Computed values

Q: What does r2SCAN+rVV10 give for SrSnGe (Pnma)?
A: The G is 17 GPa and the Young's modulus of elasticity is 43 GPa.

Q: What does HSE06 hybrid DFT give for Y2Sc2C3 (I213)?
A: The calculated smallest valence-to-conduction band separation at the same k-point is 1.18 eV and the calculated fundamental gap including spin–orbit effects is 1.18 eV.

Q: What does r2SCAN+rVV10 give for the (001) surface of ordered IrAsTe$_{0.375}$Se$_{0.625}$ (#1)?
A: The surface energy σ is 1.02 J/m².

Task: estimate the r2SCAN+rVV10 result for Rb$_{3}$Zr$_{2}$I$_{7}$ (#51).
Answer: calculated VBM–CBM gap 0.91 eV

Q: What does HSE06, as a correction to r2SCAN+rVV10 give for the (100) surface of Bi$_{3}$AsO$_{6}$ (#2) (against: water)?
A: The ionisation energy calculated with HSE06 is 5.82 eV and the electron affinity χ calculated with HSE06 is 2.44 eV.

Task: estimate the r2SCAN meta-GGA result for CuMnSe$_{2}$ (#160).
Answer: maximum atomic magnetic moment μ$_{max}$ 4.08 μB, magnetic polarization J 0.59 T, Fermi-level spin polarization magnitude 83 % and E(lowest non-FM order) − E(FM) 33.4 meV per magnetic atom

Q: What does HSE06 hybrid DFT give for ThHf$_{2}$Se$_{6}$ (#162)?
A: The calculated VBM–CBM gap is 1.96 eV.

Task: estimate the r2SCAN meta-GGA result for the (001) surface of Hf4Nb6InSn4C8 (P2/m).
Answer: surface energy σ 0.30 J/m²